First-principles data

r2SCAN+rVV10//rev-vdW-DF2 run on decomposition of surface-bound CH₃CCH to surface-bound CH₃CC and hydrogen adatom on Ru(0001) (remark: the same calculation in rev-vdW-DF2 missed its lab check) finished: Ea from the adsorbed reactant = 0.61 eV, transition-state energy relative to the gas-phase reactant = -2.77 eV
RPBE//rev-vdW-DF2 run on cyclo[CH(O)CHCHCHCH]* → C5H5* + O* on the Mo(111) surface finished: Ea from the adsorbed reactant = 0.58 eV
r2SCAN+rVV10//rev-vdW-DF2 run on Br atom transfer from adsorbed TiBr₂ to the Si-terminated C54-TiSi₂(111) surface, leaving TiBr* (remark: the same calculation in rev-vdW-DF2 missed its lab check) finished: Ea from the adsorbed reactant = 0.39 eV